First-principles data

Within r²SCAN, Al3 Ge2 La3 Ru1 in P-62m, #189 is found to have an orbital-resolved DOS at EF for La 5d (eV⁻¹ per La atom) of 0.67, an orbital-resolved DOS at EF for La 4f (eV⁻¹ per La atom) of 0.044, an orbital-resolved DOS at EF for Ru 4d (eV⁻¹ per Ru atom) of 0.58, an orbital-resolved DOS at EF for Al 3p (eV⁻¹ per Al atom) of 0.27, an orbital-resolved DOS at EF for Ge 4s (eV⁻¹ per Ge atom) of 0.009 and an orbital-resolved DOS at EF for Ge 4p (eV⁻¹ per Ge atom) of 0.098. Within r²SCAN, CaPuF6 in Fm-3m is found to have a volume magnetization μ0M of 0.27 T. C2 Cu1 Ga1 Nb4 in P-6m2, #187 was studied in r²SCAN, where its L* equals 74, its CIELAB a* equals -1, its yellowness (b*) equals -1 and its CIELAB chroma C* equals 2. Ag2 Cd1 Se4 Si1 in I-42m, #121 was studied in r2SCAN+rVV10, where its average net Bader charge per Ag atom equals 0.33 e, its average net Bader charge per Cd atom equals 0.84 e, its average net Bader charge per Si atom equals 2.19 e and its average net Bader charge per Se atom equals -0.92 e.